{"compound": "Ta4MoC4", "space_group": "I4/m", "system": "(001) surface", "method": "the study of adsorption in HSE06 (starting from r²SCAN's structures)", "HSE06 adsorption energy of H [eV]": -0.45, "HSE06 adsorption energy of N [eV]": -1.73, "HSE06 adsorption energy of H relative to that of N [eV]": 1.286}
{"compound": "SnLiBr3", "space_group": "R3c, #161", "system": "(11-20)-oriented surface", "method": "the study of adsorption in HSE06 (starting from r²SCAN+rVV10's structures)", "HSE06 adsorption energy of H [eV]": 1.47}
{"compound": "KSCN", "space_group": "Pbcm", "system": "(112) surface", "method": "the study of adsorption in HSE06 (starting from r²SCAN's structures)", "HSE06 adsorption energy of H [eV]": 1.43}
{"compound": "Zr3Te", "space_group": "I-4, #82", "system": "(0 0 1)-oriented surface", "method": "the study of adsorption in HSE06 (starting from r²SCAN's structures)", "HSE06 adsorption energy of H [eV]": -1.05}